Task: estimate the RPBE//r²SCAN+rVV10 result for the etch step (*O)3Si(CH3) + HF(g) + HF(g) → (*O)2SiF(CH3) + *OH + HF(g) (HF breaking the Si-O back bond, with a second HF as the proton's relay) on (101) α-cristobalite SiO2 bearing 4.9 CH3 groups bonded to Si per nm² (lateral cell size: 1.63 nm²) (remark: r2SCAN+rVV10 missed its lab check on barriers; a higher saddle may lie on the way; the saddle covers only a later part of the step).
Answer: intrinsic activation barrier (referenced to the adsorbed reactants) 1.67 eV and ΔE‡ measured from the separated reactants 1.26 eV

Q: What does optB88-vdW//rev-vdW-DF2 give for the reaction PtCl2(CO)2* → PtCl2(CO)* + CO* on Si-terminated PtSi(011) (axes b < a < c) precovered with 5.7 I per nm² (periodic surface cell of 1.58 square nanometres) (remark: the same calculation in rev-vdW-DF2 missed its lab check on clean surfaces' barriers; the surface itself rearranges; it may split as it lands; the layer rearranges into a higher form than its reference, and a lower one may exist; getting through the layer probably has a higher barrier; only an estimate, as no saddle converged)?
A: The reaction barrier measured from the adsorbed reactant is 1.35 eV.

Q: What does r2SCAN give for Mn on Zr's site in ZrC (Fm-3m) (rich limits set by the pure elements or spontaneous vacancies, ignoring other compounds) (remark: not checked against measurements)?
A: The solution energy of Mn under Zr-rich conditions, relative to bulk Mn is 2.75 eV and the solution energy of Mn under C-rich conditions, relative to bulk Mn is 1.61 eV.

Task: estimate the DD-RSH-CAM result for an interstitial W atom (W_{i}) in ordered In0.25Al0.75As (P-43m) (ordered phase of the alloy).
Answer: shortest W–Al separation, defect charge +3 2.72 Å, shortest W–Al separation, defect charge +2 2.59 Å, shortest W–Al separation, defect charge +1 2.58 Å and shortest W–Al separation, defect charge 0 2.56 Å